DFT results

Compound, System, Functional, Remark, Result
Si(111) with every top Si atom bearing a single H, "etch step H2O2(g) → H2O (near the surface, with no covalent bond to it) + O (on its neighbour Si and the site's own Si), with the surface's Si-Si (the named bond) parted (the first reaction of H2O2 near the Si-Si back bond of (*Si)2Si(OH)2; once the site has reacted with 1 H2O), simulation cell with a 1.15 nm² cross-section parallel to the surface", transition-state theory on RPBE//r2SCAN+rVV10, r2SCAN+rVV10 missed its lab check on barriers; another bond may react more easily, "log10 r (r in s⁻¹ per free site) from the gas phase at 1 Torr, 25 °C -11.4; log10 r (r in s⁻¹ per free site) from the gas phase at 1 Torr, 250 °C -6.1; log10 r (r in s⁻¹ per free site) from the gas phase at 1 Torr, 600 °C -3.1; log10(k/s⁻¹) from the adsorbed state at 25 °C -2.9"
otherwise H-covered 4H-SiC(0001) with bilayer steps, "reaction GeH4(g) → GeH3* + H* (dissociative adsorption; GeH3 goes to the C atom and H to the Si atom) at an atom of a step's edge and the lower terrace's nearest (bare C and bare Si), 2.62 nm² cell", transition-state theory on RPBE//r2SCAN+rVV10, r2SCAN+rVV10 missed its lab check on barriers; a barrierless path may exist; a lower path may exist, "log10 r (r in s⁻¹ per free site), from the gas phase at 1 Torr and 1100 °C 1.9; log10 r (r in s⁻¹ per free site), from the gas phase at 1 Torr and 1350 °C 2.3; log10 r (r in s⁻¹ per free site), from the gas phase at 1 Torr and 1600 °C 2.5"
amorphous SiO2 with 4.1 OH per nm², "etch step (*O)3SiF + HF(g) → (*O)2SiF2 + *OH (HF breaking the Si-O back bond, with a neighbouring group of the surface as the proton's relay), at a site where one Si atom starts bonded to F at 1.59, O at 1.60, O at 1.63, O at 1.63 Å, 1.45 nm² cell", transition-state theory on r2SCAN+rVV10, "this method missed its lab check on barriers; one patch of a glass that a learned potential made; one site of one small amorphous model; the reference surface relaxed to a lower form; the surface is metastable, as it has a lower form", "log10 r (r in s⁻¹ per free site) from the gas phase at 1 Torr, 250 °C -8.2; log10 r (r in s⁻¹ per free site) from the gas phase at 1 Torr, 600 °C -4.2; log10(k/s⁻¹) from the adsorbed state at 25 °C -16.0; log10(k/s⁻¹) from the adsorbed state at 250 °C -3.9; log10(k/s⁻¹) from the adsorbed state at 600 °C 2.5"
"NH2/NH-terminated β-Si3N4(0001) (6.0 and 6.0 nm⁻², respectively)", "etch step (*N)2SiF2 + H(g) → (*N)SiF2• + *NH (H• breaking the Si-N back bond, from the N side; once the site has reacted with 1 HF; the site also has a dative bond to *NH2), simulation cell with a 1.50 nm² cross-section parallel to the surface", transition-state theory on RPBE//r2SCAN+rVV10, r2SCAN+rVV10 missed its lab check on barriers; semilocal DFT tends to lower or remove radicals' barriers, "log10 r (r in s⁻¹ per free site) from the gas phase at 1 Torr, 25 °C -7.5; log10 r (r in s⁻¹ per free site) from the gas phase at 1 Torr, 250 °C -2.3; log10 r (r in s⁻¹ per free site) from the gas phase at 1 Torr, 600 °C 0.5"